| compound | space group | system | theory | remark | substitution energy [eV] |
|---|---|---|---|---|---|
| La2ZnPtO6 | #12 | Al_Zn, on 1 of 4 sublattice sites | r²SCAN | doubtful | -2.80 |
| Au3NbTe4 | #215 | Cd_Au, on 1 of 12 sublattice sites | HSE06 | doubtful: it includes the strain energy of another functional's geometry | 0.57 |
| CaScAsO | #51 | S_O, on 1 of 8 sublattice sites | SevenNet-0 (machine-learned potential) | - | 3.06 |
| La2Ir4AsP3 | #115 | Ga_As, on 1 of 4 sublattice sites | MS0 | doubtful: it includes the strain energy of another functional's geometry | 0.26 |
| Ga4PAs2Sb | #156 | Te_Sb (site 1 of 2), on 1 of 6 sublattice sites | MACE-MPA-0 (machine-learned potential) | - | -0.33 |
| bismuth oxytelluride | #139 | As_Te, on 1 of 5 sublattice sites | MACE-MPA-0 (machine-learned potential) | - | 1.58 |
| Ti2CN | #2 | Si_C (site 1 of 2), on 1 of 6 sublattice sites | r2SCAN+D3(BJ) | - | 4.49 |
| MgLa2CoC | #123 | P_C, on 1 of 6 sublattice sites | BEEF-vdW | doubtful: it includes the strain energy of another functional's geometry | -1.61 |
| orthorhombic copper germanate | #51 | vanadium substitutional on Ge, on 1 of 8 sublattice sites | r2SCAN+rVV10 | not the ground state | -2.16 |
| InGa3N4 | #160 | Zn_In, on 1 of 4 sublattice sites | PBEsol | - | 0.49 |
| BaAl4 | #139 | In_Al (5-fold site), biaxial ε∥ = -1.5% on (001), doping level 1/20 | PET-MAD-S 1.6 (machine-learned potential) | - | -0.10 |
| Ti3Zn3N | #227 | Mo_Ti, on 1 of 12 sublattice sites | LDA | doubtful: it includes the strain energy of another functional's geometry | 0.83 |
| Ta3Sn | P4/mmm | Pb substituting for Sn, 1 in 8 | HSE06 | - | 1.14 |
| indium antimonide-IV | #63 | Mo_In (site 1 of 2), on 1 of 12 sublattice sites | LDA | doubtful: it includes the strain energy of another functional's geometry | 2.47 |
| Rh3Pd | P4/mmm | Ru substituting for Rh (next to 12 Rh), 1 in 24 | HSE06 | - | -0.18 |
| Cu3AsS2Se2 | Fmm2 | Sn substituting for As, 1 in 4 | r²SCAN | - | -1.22 |